Simulation summary

Task: estimate the DFT-r2SCAN result for antisite hafnium on the aluminum sublattice in tetragonal HfAl3 (#139) (the 4d Al site, D022 structure).
Answer: defect relaxation volume (256-site supercell) 9.7 Å3, nearest defect atom–Al distance 2.85 Å and Bader charge of the Hf defect atom 0.69 e

Task: estimate the optB88-vdW//rev-vdW-DF2 result for the step in which adsorbed CHCCCH2CHC and adsorbed O react to give adsorbed CHCCCHCHC and adsorbed OH on Rh(211) (remark: not checked against measurements).
Answer: energy of reaction with all species adsorbed separately -0.19 eV